Calculated properties

compound  symmetry  system  functional  remark  maximum stable charge state [e]  lowest value of q among the stable charge states [e]
rutile TiO2  P42/mnm  Pb on Ti's site  r²SCAN with HSE06 band edges  a further charge may be stable  0.00  -2
monoclinic HfO2  P21/c  W on Hf's site  r²SCAN with HSE06 band edges  a further charge may be stable  2  -2